With HSE, we obtain for Mn8Sn [I4/mmm] (+2% uniaxial strain along [001]) a calculated Eg of 0.00 eV.